Computed values

PdVZr2 [#123]
functional: r2SCAN meta-GGA
zirconium 4d occupation number per atom: 3.1
band center ε_4d − E_F of occupied Zr states: -1.94 eV
vanadium 3d occupation number per atom: 3.9
band center ε_3d − E_F of occupied V states: -1.41 eV
palladium 4d occupation number per atom: 9.2
band center ε_4d − E_F of occupied Pd states: -3.86 eV

Ru5W [#38]
functional: r2SCAN meta-GGA
tungsten 5d occupation number per atom: 4.8
band center ε_5d − E_F of occupied W states: -3.01 eV
ruthenium 4d occupation number per atom: 7.2
band center ε_4d − E_F of occupied Ru states: -3.08 eV

Li2Pd3P [R-3m]
functional: r2SCAN meta-GGA
palladium 4d occupation number per atom: 9.4
band center ε_4d − E_F of occupied Pd states: -2.99 eV
phosphorus 3p occupation number per atom: 3.8
band center ε_3p − E_F of occupied P states: -4.24 eV

Zn2La4S [#12]
functional: r2SCAN meta-GGA
lanthanum 5d occupation number per atom: 2.3
band center ε_5d − E_F of occupied La states: -1.51 eV
lanthanum 4f occupation number per atom: 0.1
band center ε_4f − E_F of occupied La states: -1.43 eV
zinc 3d occupation number per atom: 9.9
band center ε_3d − E_F of occupied Zn states: -7.13 eV

Co4PdGa5 [P4/mmm]
functional: r2SCAN meta-GGA
gallium 4p occupation number per atom: 2.3
band center ε_4p − E_F of occupied Ga states: -4.62 eV

TmRh2Si2 [I4/mmm]
functional: r2SCAN meta-GGA
thulium 5d occupation number per atom: 2.1
band center ε_5d − E_F of occupied Tm states: -3.11 eV
rhodium 4d occupation number per atom: 8.4
band center ε_4d − E_F of occupied Rh states: -3.53 eV
silicon 3p occupation number per atom: 2.8
band center ε_3p − E_F of occupied Si states: -4.16 eV

TiCoAl2 [Cmcm]
functional: r2SCAN meta-GGA
titanium 3d occupation number per atom: 2.9
band center ε_3d − E_F of occupied Ti states: -1.73 eV
cobalt 3d occupation number per atom: 8.1
band center ε_3d − E_F of occupied Co states: -1.75 eV
aluminum 3p occupation number per atom: 2.4
band center ε_3p − E_F of occupied Al states: -3.32 eV

PdBi2O4 [#130]
functional: r2SCAN meta-GGA
bismuth 6s occupation number per atom: 1.7
occupied Bi 6s band center relative to the valence band maximum: -10.22 eV
bismuth 6p occupation number per atom: 1.4
occupied Bi 6p band center relative to the valence band maximum: -5.19 eV
palladium 4d occupation number per atom: 8.6
occupied Pd 4d band center relative to the valence band maximum: -2.91 eV

PuK4F10 [#12]
functional: r2SCAN+U
fluorine 2p occupation number per atom: 5.5
occupied F 2p band center relative to the valence band maximum: -1.38 eV

Cs3AsO3 [#198]
functional: r2SCAN+rVV10
oxygen 2p occupation number per atom: 5.2
occupied O 2p band center relative to the valence band maximum: -2.12 eV

Rh3Ti [#194]
functional: r2SCAN meta-GGA
titanium 3d occupation number per atom: 2.7
band center ε_3d − E_F of occupied Ti states: -2.45 eV
rhodium 4d occupation number per atom: 8.2
band center ε_4d − E_F of occupied Rh states: -2.96 eV

C14H22Cu3O16S2 [#2]
functional: r2SCAN+rVV10
copper 3d occupation number per atom: 9.2
occupied Cu 3d band center relative to the valence band maximum: -2.09 eV
hydrogen 1s occupation number per atom: 0.5
occupied H 1s band center relative to the valence band maximum: -6.49 eV
carbon 2p occupation number per atom: 2.7
occupied C 2p band center relative to the valence band maximum: -5.24 eV

PdCeGe [#62]
functional: r2SCAN meta-GGA
germanium 4s occupation number per atom: 1.4
band center ε_4s − E_F of occupied Ge states: -8.52 eV
germanium 4p occupation number per atom: 2.9
band center ε_4p − E_F of occupied Ge states: -2.48 eV

Cs3PaF8 [C2/c]
functional: r2SCAN meta-GGA
cesium 5p occupation number per atom: 5.9
occupied Cs 5p band center relative to the valence band maximum: -4.47 eV
protactinium 6d occupation number per atom: 1.3
occupied Pa 6d band center relative to the valence band maximum: -2.30 eV
protactinium 5f occupation number per atom: 1.3
occupied Pa 5f band center relative to the valence band maximum: -1.39 eV

Zn2Rh7La3 [#166]
functional: r2SCAN meta-GGA
lanthanum 5d occupation number per atom: 2.2
band center ε_5d − E_F of occupied La states: -2.70 eV
lanthanum 4f occupation number per atom: 0.2
band center ε_4f − E_F of occupied La states: -1.87 eV
rhodium 4d occupation number per atom: 8.4
band center ε_4d − E_F of occupied Rh states: -2.41 eV

AgNI [#14]
functional: r2SCAN+rVV10
silver 4d occupation number per atom: 9.9
occupied Ag 4d band center relative to the valence band maximum: -3.34 eV
nitrogen 2p occupation number per atom: 3.0
occupied N 2p band center relative to the valence band maximum: -6.03 eV
iodine 5p occupation number per atom: 5.4
occupied I 5p band center relative to the valence band maximum: -2.17 eV